First-principles data

TiWAl10 (space group P312) by PET-OMat-S (machine-learned potential) (remark: without LO-TO splitting) → highest zone-center phonon frequency 373 cm-1
Hg4MgSe4Te (space group Imm2) by PET-OMat-S+D3(BJ) (machine-learned potential) (remark: without LO-TO splitting) → highest zone-center phonon frequency 282 cm-1
NiAuPd3Al (space group P-6m2) by PET-OMat-S (machine-learned potential) (remark: without LO-TO splitting) → highest zone-center phonon frequency 240 cm-1
Hg5SeTe4 (space group I-4m2) by SevenNet-l3i5 (machine-learned potential) (remark: without LO-TO splitting) → highest zone-center phonon frequency 134 cm-1
Y2Nb2SiO9 (space group C2/m) by SevenNet-0 (machine-learned potential) (remark: without LO-TO splitting) → highest zone-center phonon frequency 1000 cm-1
CdInBiTe (space group R3m) by DFT (PBEsol) (remark: without LO-TO splitting) → highest zone-center phonon frequency 150 cm-1
TiSiSe (space group P4/nmm) by DFT (PBEsol) (remark: without LO-TO splitting) → highest zone-center phonon frequency 403 cm-1
TiW2TaC4 (space group C2/m) by MACE-MPA-0 (machine-learned potential) (remark: without LO-TO splitting) → highest zone-center phonon frequency 656 cm-1
NbFe2B4 (space group Immm) by SevenNet-0 (machine-learned potential) (remark: without LO-TO splitting) → highest zone-center phonon frequency 654 cm-1
Au2Cu3 (space group Fdd2) by PET-OMAD-S (machine-learned potential) (remark: without LO-TO splitting) → highest zone-center phonon frequency 218 cm-1
MgCu2-type ScNi2 by SevenNet-l3i5 (machine-learned potential) (remark: without LO-TO splitting) → highest zone-center phonon frequency 306 cm-1
Ga2Al3PAs4 (space group Imm2) by GFN1-xTB (tight binding) (remark: without LO-TO splitting) → highest zone-center phonon frequency 384 cm-1